Calculated properties

When Rb3CePu2O9 [Cm] is calculated with r2SCAN, the electron mass (at 11° from a) is 10 m_e, the electron mass (at 11° from the normal to the ab plane) is 14 m_e and the electron mass (along b) is 29 m_e.

When K2Ni3S4 [Fddd] is calculated with r2SCAN, the electron mass (along b) is 1.1 m_e, the electron mass (along c) is 1.4 m_e and the electron mass (along a) is 1.9 m_e.

When GdVO2(SeO3)2 [P21/m] is calculated with r2SCAN, the electron mass (along b) is 0.92 m_e.

When Bi4SiTe7 [P-3m1] is calculated with r2SCAN+rVV10, the electron mass (in the ab plane) is 0.26 m_e and the electron mass (along c) is 1.2 m_e.

We ran r2SCAN on YSc5N6 [C2/m] and found that its electron mass (at 34° from the normal to the bc plane) is 0.24 m_e, its electron mass (along b) is 0.24 m_e and its electron mass (at 34° from c) is 0.28 m_e.

We ran r2SCAN+rVV10 on C4H4N8O2 [No. 14] and found that its electron mass (at 3° from [101]) is 4.6 m_e, its electron mass (at 4° from [10−1]) is 6.1 m_e and its electron mass (along b) is 11 m_e.

We ran r2SCAN+rVV10 on BaGaBi [P3m1] and found that its electron mass (in the ab plane) is 0.26 m_e and its electron mass (along c) is 0.50 m_e.

When CsW3Cl9 [P-3] is calculated with r2SCAN+U+rVV10, the electron mass (along c) is 18 m_e.

We ran r2SCAN+rVV10 on Na2MgI2Br2 [No. 65] and found that its electron mass (along a) is 0.49 m_e, its electron mass (along c) is 0.50 m_e and its electron mass (along b) is 0.56 m_e.

We ran r2SCAN on RbPbScF6 [Imma] and found that its electron mass (along b) is 0.84 m_e, its electron mass (along c) is 0.87 m_e and its electron mass (along a) is 1.1 m_e.

We ran r2SCAN+U on Sr3Fe2RhO9 [No. 164] and found that its electron mass (in the ab plane) is 0.86 m_e and its electron mass (along c) is 21 m_e.

We ran r2SCAN+U on Co3(P2O7)2 [No. 14] and found that its electron mass (along a) is 2.7 m_e.

When Sr4Bi2S [No. 64] is calculated with r2SCAN+rVV10, the electron mass (along c) is 0.13 m_e, the electron mass (along b) is 0.17 m_e and the electron mass (along a) is 0.17 m_e.

We ran r2SCAN on Li3Sc2PuS6 [No. 12] and found that its electron mass (along b) is 4.2 m_e and its electron mass (normal to the bc plane) is 33 m_e.

We ran r2SCAN on Rb2RuO4 [Pnma] and found that its electron mass (along a) is 18 m_e.

We ran r2SCAN on TeO2 [No. 2] and found that its electron mass (at 6° from [1−11]) is 0.58 m_e, its electron mass (at 16° from [111]) is 1.2 m_e and its electron mass (at 19° from [10−1]) is 2.3 m_e.

When Li3PdGa3O8 [No. 166] is calculated with r2SCAN, the electron mass (in the ab plane) is 0.79 m_e and the electron mass (along c) is 1.4 m_e.

We ran r2SCAN+rVV10 on TlSrCl3 [No. 63] and found that its electron mass (along b) is 0.54 m_e, its electron mass (along a) is 0.56 m_e and its electron mass (along c) is 0.62 m_e.

We ran r2SCAN+rVV10 on Tl2HgSnS4 [No. 121] and found that its electron mass (in the ab plane) is 0.67 m_e and its electron mass (along c) is 0.45 m_e.

When Cs2NaBi [No. 194] is calculated with r2SCAN+rVV10, the electron mass (in the ab plane) is 0.14 m_e and the electron mass (along c) is 0.21 m_e.

We ran r2SCAN+rVV10 on C16H28N2O10PtS4 [P-1] and found that its electron mass (at 9° from a) is 0.70 m_e and its electron mass (at 19° from the normal to the ac plane) is 2.4 m_e.

We ran r2SCAN+rVV10 on La3AgSnSe7 [No. 173] and found that its electron mass (in the ab plane) is 1.3 m_e and its electron mass (along c) is 0.55 m_e.

We ran r2SCAN on Sr3Th3UN8 [No. 166] and found that its electron mass (in the ab plane) is 2.1 m_e and its electron mass (along c) is 1.9 m_e.

When Ba8P5At [No. 82] is calculated with r2SCAN+rVV10, the electron mass (in the ab plane) is 1.1 m_e and the electron mass (along c) is 0.30 m_e.